Simulation summary

Q: What does r²SCAN+rVV10 on rescaled r²SCAN geometries give for the bound He–vacancy pair, with the vacancy on the Mo site, in molybdenum mononitride (Pnma, orthorhombic) (remark: not checked against measurements)?
A: The base-10 logarithm of the number of vacancies per host atom needed to bind half of the helium atoms at 100 °C is -43.2, the base-10 logarithm of the number of vacancies per host atom needed to bind half of the helium atoms at 400 °C is -24.3 and the base-10 logarithm of the number of vacancies per host atom needed to bind half of the helium atoms at 800 °C is -15.5.

Task: estimate the DFT-r2SCAN result for the bound He–vacancy pair, with the vacancy on the Si site, in pentatitanium trisilicide (P63/mcm, hexagonal) (remark: not checked against measurements).
Answer: base-10 logarithm of the number of vacancies per host atom needed to bind half of the helium atoms at 100 °C -14.0, base-10 logarithm of the number of vacancies per host atom needed to bind half of the helium atoms at 400 °C -8.2 and base-10 logarithm of the number of vacancies per host atom needed to bind half of the helium atoms at 800 °C -5.5